DFT results

## TaV5Rh2 in P-4m2, #115, (001) biaxial strain, ε∥ = +2%, ε⊥ = 0
HSE results
calculated band gap: 0.00 eV

## MgMoN2 in P63/mmc
r2SCAN+SOC results
calculated band gap: 0.85 eV

## Hf3PN in Cmcm, #63
HSE results
calculated band gap: 0.00 eV

## ordered Mg0.5Zn0.5Co2S4 in F-43m, #216
evGW@r2SCAN results
calculated band gap: 1.72 eV